Calculated properties

orthorhombic LaLuO3 (Pnma, orthorhombic) / a calculation of Ce³⁺'s light (r2SCAN+U ΔSCF and a learned potential's force constants) / width of each of the two Ce³⁺ emission bands at 300 K: 305 meV